Simulation summary

- MnCd15Sn16As24P8 (space group P1, triclinic): r2SCAN+rVV10 shear modulus 27 GPa, Young's modulus 70 GPa